Simulation summary

## PuTlLi₂Cl₈ (space group Cmmm, orthorhombic)
r2SCAN+rVV10 results
m_e* along a: 0.41 m0
electron effective mass m_e* along the c direction: 0.50 m0
conduction-band effective mass along b: 2.1 m0

## stannic selenite (space group P2₁/c, monoclinic)
r²SCAN results
band-gap shift per unit pressure: 105 meV/GPa
theoretical band gap volume deformation potential: -3.75 eV
theoretical logarithmic volume derivative of the minimum direct bandgap: -3.16 eV
bulk modulus −V(∂P/∂V): 35.8 GPa

## LaSeS (space group I4/mmm, tetragonal)
r²SCAN results
closest La–S contact distance: 2.93 Å
d_NN(Se–Se): 2.93 Å

## SnInAgY (space group Pmmm, orthorhombic)
r²SCAN results
Drude plasma frequency: 5.63 eV
Fermi-surface rms average of v_F: 9.58 ×10⁵ m/s
ρλ: 15.5 ×10⁻¹⁶ Ω m²
min. plasma freq.: 5.32 eV
highest plasma frequency ω_p in any direction: 5.78 eV
ρλ product along the best axis: 13.7 ×10⁻¹⁶ Ω m²

## Sn₂AuSr (space group P2₁/m, monoclinic)
r²SCAN results
volume-normalized absorption cross section of a small nanosphere in water (400–700 nm): 16 μm²/μm³
volume-normalized absorption cross section of a small nanosphere in water (700–1350 nm): 7.2 μm²/μm³

## Sc3NiRh (space group P21/m)
r²SCAN results
Drude plasma frequency: 2.47 eV
Fermi-surface rms average of v_F: 2.68 ×10⁵ m/s
ρλ: 23.0 ×10⁻¹⁶ Ω m²
min. plasma freq.: 1.75 eV
highest plasma frequency ω_p in any direction: 3.23 eV
ρλ product along the best axis: 14.0 ×10⁻¹⁶ Ω m²

## ThRu2GeSi (space group I4mm)
r²SCAN results
average QTAIM charge of Th: 1.89 e
average QTAIM charge of Ru: -0.90 e
average QTAIM charge of Ge: -0.33 e
average QTAIM charge of Si: 0.25 e

## ScIrZn (space group Cmcm)
r²SCAN results
DOS at E_F with SOC: 0.54 per eV per atom
cohesive energy E_c including the spin-orbit interaction: 4.70 eV/atom

## Ba2In2Sn (space group C2/m)
r²SCAN results
real part of the dielectric constant at a wavelength of 633 nm: 2.6
imaginary dielectric function ε_2(633 nm): 15

## C₂₈H₂₀Fe₂N₄O₂₀Sr (space group P1̄, triclinic)
r2SCAN+rVV10 results
m_e* (DOS): 18 m0
effective conduction band density of states (300 K): 1.9e+21 cm^-3
separation between the lowest conduction band and the next one of the same spin: 0.13 eV
hole density-of-states effective mass: 21 m0
effective density of states in the valence band at 300 K: 2.3e+21 cm^-3
energy separation to the next valence band of the same spin: 0.04 eV

## Zn₂Ir₃Ti (space group Cmmm, orthorhombic), 193Ir Mössbauer spectrum
r²SCAN results
⟨δ⟩ relative to Ir metal: -0.31 mm/s

## MgRh4Ir3 (space group C2/m)
r²SCAN results
ΔE_f: -0.14 eV/atom